First-principles data

When the gas-phase ligand exchange CuI + BCl3 → CuCl + BCl2I is calculated with ωB97X-D3(BJ), the first reactant's reacting Cu–I bond length is 2.37 Å, the Mayer's bond order for the reacting copper-iodine bond in the first-listed reactant is 1.04, the net charge on the Cu atom in reactant 1 by Hirshfeld partitioning is 0.36 e, the reacting B-Cl bond distance in reactant 2 is 1.74 Å, the MBO of the reacting B–Cl bond in reactant 2 is 1.33 and the Hirshfeld charge on B in the second reactant is 0.16 e.